Computed values

formula  system  theory  remark  result
gas-phase dissociative electron attachment e⁻ + BH2(NHMe) → BH2 + NHMe⁻  -  r2SCAN-D4//ωB97X-D3(BJ)  not checked against measurements  thermochemical threshold at 0 K 5.30 eV
corundum (aluminum oxide)  Fe dopant on an Al site (FeAl), charge 0, spin 5/2, about C3 symmetry, nucleus: Al with 6 O at 1.85 to 1.98 Å, 3.47 Å from the atom with the most spin, mean of 3 alike  HSE  -  N↑ − N↓ in the atom's Voronoi cell 0.003 electrons; local s-channel spin population (PAW-sphere projection) 0.001 electrons; p-orbital spin population in the atom's PAW sphere 0.001 electrons; atomic d spin population ρd (PAW sphere) 0.001 electrons